S on N's site in free-standing monolayer h-BN was studied in r2SCAN+rVV10 (remark: depends on the cell's size; not checked against measurements), where its formation energy when neutral (from α-S and N2 gas) equals 4.98 eV.

indium atom replacing molybdenum in a free-standing 2H-MoTe2 monolayer was studied in r2SCAN+rVV10 (remark: not checked against measurements), where its formation energy when neutral (from solid In and bcc Mo) equals 2.88 eV.